* In2Al2AsSb3 (P3m1): hybrid DFT (HSE06) (remark: doubtful: it includes the strain energy of another functional's geometry) energy of formation -0.28 eV/atom
* KLiTiCrSe4 (P2/m): DFT (r2SCAN) lattice constant a 6.601 Å, lattice constant b 3.800 Å, lattice constant c 7.304 Å, density 4.389 g/cm³, mean distance to the nearest neighbour 2.683 Å, mean distance from K to its 6 nearest neighbours 3.074 Å
* Mn2SSe2 (#166): HSEsol net moment 1.60 μB/atom
* silver(II) sulfate (AgSO4) (#82), N_O center, 1-in-16 replacement: DFT (r2SCAN) substitution energy 3.71 eV
* calcium iridium nickel phosphide (CaIrNiP2) (#119), (100)-oriented surface, 3.9 Å thick layer: TM density of states within about 0.2 eV of the Fermi level 0.661 states/eV per atom
* barium tantalum oxide (Ba2Ta5O9) (#123): DFT (r2SCAN) lattice constant a 4.176 Å, lattice constant c 12.21 Å
* Mg3NiO4 (Pm-3m), Fe substituting for Ni, 1 in 8: optPBE-vdW (remark: doubtful: it includes the strain energy of another functional's geometry) substitution energy -0.02 eV
* Zr6Zn5In (Immm), (001) surface, 6.5 Å film: hybrid DFT (HSE06) calculated band gap 0.00 eV
* hafnium platinum selenide (Hf3Pt2Se10) (#12), ultrathin sheet, 2-layer stack: GAM ionization energy 5.17 eV
* strontium zinc oxide (Sr2Zn3O5) (#71), V_O^0 center (site 2 of 3), calculated in a cell of 50 atoms: hybrid DFT (HSE06) calculated widest gap near the Fermi level 1.098 eV, calculated gap between filled and empty levels 1.098 eV
* Ni2Pt2Ag5 intermetallic (#71): SevenNet-l3i5 (machine-learned potential) energy of formation 0.10 eV/atom
* Sr2MgBi2 (Cmc21), (110) surface, 4.7 Å film: HISS electron affinity 2.59 eV
* MgLu2TiO6 (P21/c), Sc substituting for Ti, 1 in 4: DFT-PBEsol calculated widest gap near the Fermi level 3.291 eV, calculated gap between filled and empty levels 0.000 eV
* Pd6Sb2P (#189), (10-10)-oriented surface, 6.0 Å thick layer: SCAN+rVV10 density of states within about 0.2 eV of the Fermi level 0.336 states/eV per atom
* Au3Cu5 intermetallic (#65), Cu_Au^0 center (next to 4 Au and 8 Cu), calculated in a cell of 32 atoms: r2SCAN+SOC density of states within about 0.4 eV of the Fermi level 0.273 states/eV per atom
* Ti5Si3 (P63/mcm), Ru substituting for Si, 1 in 12: DFT (r2SCAN) lattice constant a 7.451 Å, lattice constant c 5.128 Å, mean distance from the doped site to its 11 nearest neighbours 2.693 Å, change in volume per atom 0.381 %
* Ni5In (Cmmm), (100) surface, 7.3 Å film: DFT-PBEsol net moment 0.30 μB/atom
* rhodium gallium germanide (Rh2Ga2Ge) (#164), (10-10)-oriented surface, 14.3 Å thick layer: hybrid DFT (HSE06) work function 4.54 eV
* Sc4RhPd3 intermetallic (#123), (110)-oriented surface, 4.5 Å thick layer: r2SCAN+SOC density of states within about 0.2 eV of the Fermi level 0.724 states/eV per atom
* copper rhodium selenide (Cu2RhSe4) (#10), Br_Se center (next to 2 Cu and 2 Rh), 1-in-16 replacement: PET-OMAD-S (machine-learned potential) substitution energy -0.02 eV
* Ba2CaPbTi4O12 (#42): OFR2 (remark: doubtful: it includes the strain energy of another functional's geometry) energy of mixing from BaPbTi2O6 and BaCaTi2O6 in the Pmm2 structure 0.935 meV/atom
* YNb2Ru3 intermetallic (#123), (110)-oriented surface, 6.7 Å thick layer: r2SCAN+SOC work function 4.07 eV
* NiSiP2 (#115): MS1 density of states within about 0.4 eV of the Fermi level 0.397 states/eV per atom
* SrMg3Ag2 intermetallic (#191), V_Mg^0 center, calculated in a cell of 36 atoms: DFT (r2SCAN) mean outward shift of the defect site's first shell of neighbours -0.023 Å, largest shift of a host atom 0.095 Å